1. Ir₂NiGa (Fm-3m): r2SCAN states at the Fermi level per eV per atom of its element (Ir 5d) 0.69, states at the Fermi level per eV per atom of its element (Ni 3d) 1.36, states at the Fermi level per eV per atom of its element (Ga 4s) 0.015, states at the Fermi level per eV per atom of its element (Ga 4p) 0.11
2. TaPt (P4/mmm): r2SCAN states at the Fermi level per eV per atom of its element (Ta 5d) 0.64, states at the Fermi level per eV per atom of its element (Pt 5d) 0.29
3. Sr₃Pd₇Al₂ (R-3m): r2SCAN states at the Fermi level per eV per atom of its element (Sr 4d) 0.31, states at the Fermi level per eV per atom of its element (Pd 4d) 0.17, states at the Fermi level per eV per atom of its element (Al 3p) 0.49
4. Sc₂Co₃Ga₅ (Ibam): r2SCAN states at the Fermi level per eV per atom of its element (Sc 3d) 0.38, states at the Fermi level per eV per atom of its element (Co 3d) 0.52, states at the Fermi level per eV per atom of its element (Ga 4s) 0.016, states at the Fermi level per eV per atom of its element (Ga 4p) 0.18
5. Hf₃PdC (Cmcm): r2SCAN states at the Fermi level per eV per atom of its element (Hf 5d) 0.68, states at the Fermi level per eV per atom of its element (Pd 4d) 0.19, states at the Fermi level per eV per atom of its element (C 2p) 0.089
6. Ca₃Pd₃Ga₂ (Cmcm): r2SCAN states at the Fermi level per eV per atom of its element (Ca 3d) 0.34, states at the Fermi level per eV per atom of its element (Pd 4d) 0.20, states at the Fermi level per eV per atom of its element (Ga 4s) 0.056, states at the Fermi level per eV per atom of its element (Ga 4p) 0.82
7. LaRh₄Ga₆ (P-6m2): r2SCAN states at the Fermi level per eV per atom of its element (La 5d) 0.40, states at the Fermi level per eV per atom of its element (La 4f) 0.076, states at the Fermi level per eV per atom of its element (Rh 4d) 0.41, states at the Fermi level per eV per atom of its element (Ga 4s) 0.054, states at the Fermi level per eV per atom of its element (Ga 4p) 0.27
8. Sn₄BiSb (Pmmm): r2SCAN+rVV10 states at the Fermi level per eV per atom of its element (Sn 5s) 0.083, states at the Fermi level per eV per atom of its element (Sn 5p) 0.41, states at the Fermi level per eV per atom of its element (Bi 6s) 0.048, states at the Fermi level per eV per atom of its element (Bi 6p) 0.46, states at the Fermi level per eV per atom of its element (Sb 5s) 0.060, states at the Fermi level per eV per atom of its element (Sb 5p) 0.41
9. Sr₂Ga₃Sn (Fmmm): r2SCAN states at the Fermi level per eV per atom of its element (Sr 4d) 0.32, states at the Fermi level per eV per atom of its element (Ga 4s) 0.003, states at the Fermi level per eV per atom of its element (Ga 4p) 0.18, states at the Fermi level per eV per atom of its element (Sn 5s) 0.008, states at the Fermi level per eV per atom of its element (Sn 5p) 0.18
10. MnFe₆Ga (P-6m2): r2SCAN states at the Fermi level per eV per atom of its element (Mn 3d) 0.27, states at the Fermi level per eV per atom of its element (Fe 3d) 0.68, states at the Fermi level per eV per atom of its element (Ga 4s) 0.017, states at the Fermi level per eV per atom of its element (Ga 4p) 0.32
11. Yb₂Pd₃Ga₉ (C2/c): r2SCAN states at the Fermi level per eV per atom of its element (Yb 5d) 0.20, states at the Fermi level per eV per atom of its element (Yb 4f) 0.51, states at the Fermi level per eV per atom of its element (Pd 4d) 0.073, states at the Fermi level per eV per atom of its element (Ga 4s) 0.019, states at the Fermi level per eV per atom of its element (Ga 4p) 0.094
12. Sr₃Pd₂Ga₉ (Immm): r2SCAN states at the Fermi level per eV per atom of its element (Sr 4d) 0.36, states at the Fermi level per eV per atom of its element (Pd 4d) 0.25, states at the Fermi level per eV per atom of its element (Ga 4s) 0.037, states at the Fermi level per eV per atom of its element (Ga 4p) 0.31